Simulation summary

Task: estimate the DFT (PBEsol) result for monoclinic ordered Hf0.125Ti0.875N (P2/m).
Answer: V/N 9.6 Å3/atom